Calculated properties

* Ca<sub>3</sub>PI<sub>3</sub> (Pmm2): DFT (LDA) electron effective mass m* 0.65 m₀